Computed values

Compound, Space group, System, Theory, Remark, Result
intermetallic LaPtAuSn₂, "P2₁/m, No. 11", (100) facet, r²SCAN, -, work function Φ 4.16 eV
intermetallic Ti₃Cu₂ZnGa₆, "I4/mmm, No. 139", -, r2SCAN+rVV10, the magnetic order is undecided, highest magnetic moment on any atom 0.43 Bohr magnetons; saturation magnetization 0.09 T; absolute spin polarisation at the Fermi level 2 %; magnetic energy difference ΔE = E_other − E_FM (lowest-energy other order) 2 meV per magnetic atom
OsTeSe, "P2₁3, No. 198", -, r2SCAN+rVV10, -, shear modulus G 106 GPa; Young's modulus E 260 GPa
Sr₂La₅O₃N₄, "I4/mmm, No. 139", -, r2SCAN+rVV10, -, net magnetization 0.00 Bohr magnetons per atom